{"formula": "unmodified (-111) face of monoclinic-phase HfO2", "case": "ligand transfer O* + Hacnac → O-H* + acnac* (acnac = 4-iminopent-2-en-2-olate), which hands acnac to a top Hf atom (originally bonded to 6 O), 1.31 nm² supercell", "xc": "transition-state theory on r2SCAN+rVV10", "remark": "not checked against measurements; the barrier may be largely the molecule's release from another site", "log10(k/s⁻¹) from the adsorbed state at 150 °C": 9.5, "log10(k/s⁻¹) from the adsorbed state at 250 °C": 10.1, "log10(k/s⁻¹) from the adsorbed state at 350 °C": 10.5}